Compound	Space group	Case	Functional	Frequency below which heat is carried (50%) [cm-1]	Frequency below which heat is carried (90%) [cm-1]
In2O7Ti2	C2/m, #12	at 300 K	r2SCAN	60	156